Calculated properties

compound, symmetry, theory, mean Bader effective charge QB of Ce [e], mean Bader effective charge QB of Ta [e], mean Bader effective charge QB of W [e], mean Bader effective charge QB of N [e]
Ce2TaWN6, P21/c, DFT (r2SCAN), 2.08, 2.59, 2.59, -1.56